Formula & Symmetry & Case & Theory & Result & experiment \\
\hline
orthorhombic InTiO(PO$_{4}$) & Pna2$_{1}$, #33 & - & HSE06 & theoretical lowest direct bandgap 2.31 eV & - \\
hexagonal KAs$_{4}$O$_{6}$(N$_{3}$) & P6/mmm, #191 & - & r2SCAN+rVV10 & static dielectric constant κ 10.1 & - \\
irarsite (IrAsS) & P2$_{1}$3, #198 & - & TASK & theoretical band-gap energy 2.19 eV & - \\
monoclinic BaTe$_{2}$O$_{5}$ & P2/c, #13 & temperature: 300 & r2SCAN & maximum directional lattice thermal conductivity at 300 K from the Boltzmann transport equation with r2SCAN 2.86 W m-1 K-1; mean κ$_{lat}$ at 300 K with no phonon–isotope scattering (r2SCAN phonon BTE) 1.95 W m-1 K-1; relative weight of four-phonon processes in the scattering of heat-conducting phonons at 300 K (r2SCAN Boltzmann transport) 10 %; cutoff MFP giving half of the total lattice thermal conductivity at 300 K by the BTE with the r2SCAN meta-GGA 11.4 nm & - \\
hexagonal ScSe & P6$_{3}$/mmc, #194 & - & r2SCAN & lowest principal value of ρ$_{e}$-ph at 300 K from the r2SCAN functional 23.30 uOhm cm; resistivity anisotropy ρ$_{max}$/ρ$_{min}$ (r2SCAN) 1.93; phonon contribution to the resistivity at 77 K (Ziman formula, r2SCAN meta-GGA) 4.77 uOhm cm; phonon-limited temperature coefficient of resistivity α (r2SCAN, 300 K) 0.369 % per K; Drude momentum relaxation time at T = 300 K calculated with r²SCAN 11.1 fs; plasma energy ħω_p (r2SCAN) 3.59 eV & - \\
Tl2CaF4 & I4/mmm & - & r2SCAN & ΔE$_{f}$ -2.88 eV atom⁻¹ & - \\
NaGaS2 & I4/mcm & - & r2SCAN, of the electrons alone, at long wavelengths & index of refraction 2.200; linear birefringence 0.282 & - \\
hexagonal BaCa$_{2}$H$_{6}$ & P$\bar{6}$2m, #189 & - & r2SCAN & V/N 14.1 Å3/atom & - \\
ZnAsSe3 & R-3 & - & r2SCAN+rVV10 & magnetic moment 0.00 μB/atom & - \\
tetragonal Li$_{3}$Mo$_{2}$Al$_{5}$ & P4/mmm, #123 & - & PBE & ΔE$_{f}$ -0.10 eV atom⁻¹ & - \\
monoclinic CsSbSe$_{2}$ & Cc, #9 & - & r2SCAN & theoretical band-gap energy 2.23 eV & - \\
Ti2SeS & P-6m2 & - & r2SCAN & ΔE$_{f}$ -1.46 eV atom⁻¹ & - \\
tetragonal TlICl & I4/mmm, #139 & - & r2SCAN+rVV10 & highest Γ-point phonon frequency without LO–TO splitting 188 1/cm; phonon frequency ω of the strongest Raman-active mode with 150 < ω < 450 cm⁻¹ 167 1/cm; Raman scattering efficiency of the strongest peak in the 150–450 cm⁻¹ range 6656.0 10⁻⁹ per cm and steradian; total Raman efficiency S$_{tot}$ in the 150–450 cm⁻¹ window without LO lines 12782.1 10⁻⁹ per cm and steradian; Raman peak area ratio A(strongest, 150–450 cm⁻¹)/A(total above 50 cm⁻¹) for non-LO modes 46 % & - \\
monoclinic PtBr$_{2}$ & P2$_{1}$/c, #14 & - & r2SCAN+D4 & mass per unit volume 7.52 g/cm³; energy above the convex hull of competing phases 25 meV/atom & PtBr2 (phase not stated): density = 6.65 g/cm³ (298 K) \\
antiperovskite AgFe$_{3}$N & - & - & r2SCAN & mass per unit volume 8.23 g/cm³; E$_{coh}$ per atom 4.29 eV atom⁻¹; density of states at the Fermi energy 0.505 per eV per atom & - \\
tetragonal Rb$_{2}$CdGeO$_{4}$ & I$\bar{4}$, #82 & - & r2SCAN & mass per unit volume 4.89 g/cm³; energy above the convex hull of competing phases -4 meV/atom; E$_{coh}$ per atom 3.96 eV atom⁻¹ & - \\